{"compound": "low-density non-crystalline InGaZnO4 (mass density 4.75 g/cm³)", "system": "O atom (bonded to 1 Ga and 2 Zn at 1.83 to 2.02 Å), defect-free, quenched sample 6", "method": "HSE06 on r2SCAN geometries", "remark": "such values missed their lab check; a learned potential made the glass", "C_Q(¹⁷O) [MHz]": 4.68}